crystal & system & theory & remark & energy relative to the polar form [meV per 5-atom cell] \\
\hline
monolayer Ga$_2$S$_3$ in the α-In$_2$Se$_3$ structure & at -4% biaxial strain, in a form that is polar, but stacked as AbBaC, on the polar form's lattice & DFT (r2SCAN) & not checked against measurements & 10.89 \\
an α-In2Se3-type monolayer of In2S3 & at -4% biaxial strain, in a form with sixfold metals and the middle anion moved towards a lower metal, on the polar form's lattice & DFT (r2SCAN) & not checked against measurements & -97.13 \\
monolayer Ga$_2$Se$_3$ in the α-In$_2$Se$_3$ structure & in a form with sixfold metals and the middle anion moved along a lattice vector, on its own relaxed lattice & DFT (LDA) & not checked against measurements; the gap closes away from the polar form, so it's sensitive to the k-mesh & 105.20 \\